Calculated properties

crystal	symmetry	method	result
Sc2Ni2Be	C2/c	r2SCAN meta-GGA	states at the Fermi level per eV per atom of its element (Sc 3d) 0.93; states at the Fermi level per eV per atom of its element (Ni 3d) 0.34
Pt6RuNb2	C2/m, no. 12	r2SCAN meta-GGA	unscreened plasma energy of free electrons 3.70 eV; least unscreened plasma energy over polarisations 3.54 eV; sunlight absorbed by an opaque piece 36 %; daylight through a 10 nm film 13 %; width of hyperbolic range 0.00 eV; mean interband ε2 from 800 to 2500 nm 59
AlHfY	P4/nmm, no. 129	r2SCAN meta-GGA	interband ε2 (3 eV) 9.1; interband ε2 (5 eV) 5.4
ZnCo5	C2/m, no. 12	r2SCAN meta-GGA	mean Bader basin volume (Co) 11.2 Å³; mean Bader basin volume (Zn) 11.3 Å³